| Compound | Space group | System | Theory | Remark | Result | experimental value |
|---|---|---|---|---|---|---|
| Sc3Se | - | thin film exposing the (001) face, with a thickness of about 8 Å | PBEsol+SOC | - | WF 3.24 eV | - |
| CaO | - | Mn_Ca center, on 1 of 16 sublattice sites | r2SCAN+rVV10 | - | M_tot per cell 5 μ_B; maximum local spin moment 4.467 μ_B | - |
| Ca2In8Ga | Cmmm | Ge_In center (site 3 of 3), on 1 of 24 sublattice sites | DFT-r2SCAN | - | cell length a 6.718 Å; b-axis lattice constant 6.763 Å; unit-cell parameter c 12.39 Å; average distance from the dopant site to its 11 nearest neighbors 3.176 Å; relative change in volume per atom -0.876 % | - |
| InGaAl3Sb5 | Imm2 | - | PBEsol+D3(BJ) | doubtful: it includes the strain energy of another functional's geometry | enthalpy of formation -0.01 eV atom⁻¹ | - |
| M-GdNbO4 | - | Re_Nb center, Re doping level: 12.5% | DFT-PBEsol | - | M_tot per cell 58 μ_B; maximum local spin moment 6.883 μ_B | - |
| CaIr4Zn8 | I4/mmm | - | OFR2 | - | D(E) averaged from about 0.4 eV below to about 0.4 eV above E_F 0.372 states/eV per atom | - |
| LaRh6Ge3As | P-6m2 | Pb_Ge center, on 1 of 9 sublattice sites | DFT-r2SCAN | - | substitution energy E_sub 1.74 eV | - |
| L12 Pt3Sn | Pm-3m | - | DFT-PBEsol | - | cell length a 4.006 Å | a = 4.01 Å (L1_2, 298 K) |
| SrFeO2Cl | C2/m | (100) surface, 9.5 Å film | DFT-PBEsol | not the ground state | theoretical bandgap 0.00 eV | - |
| PdSeS | P3m1 | 2D sheet, 3 layers thick | r2SCAN+D3(BJ) | - | average nearest-neighbor distance 2.440 Å; out-of-plane distance between the outermost atoms 12.40 Å; mean interlayer d-spacing 4.919 Å | - |
| HfTiCu(110) surface | I4mm | slab thickness = 6.4 Å | r2SCAN+D3(BJ)+SOC | - | WF 3.95 eV | - |
| Ta2VC2 | R-3m | - | HISS+SOC | - | theoretical bandgap 0.00 eV | - |